DFT results

At the ωB97X-D3(BJ) level, gas-phase ligand exchange between WH3Cl3 and SiH4 to form WH4Cl2 and SiH3Cl shows a W-H distance (new bond, first product) of 1.67 Å, a MBO of the newly formed W–H bond in product 1 of 0.90, a partial atomic charge (Hirshfeld) on W in product 1 of 0.42 e, a distance between the newly bonded Si and Cl atoms in the second product of 2.05 Å, a Mayer bond order (MBO) of the newly formed Si–Cl bond in the second product of 1.13 and a Hirshfeld (stockholder) charge on the second product's Si atom of 0.34 e.